DFT results

NiP2 (nickel diphosphide) (P2_1/c) by DFT-PBE => magnetization M 0.00 μB per atom